DFT-LDA run on Au3Sn3Bi (R-3), (0001) surface, 12.1 Å film finished: work function Φ = 4.84 eV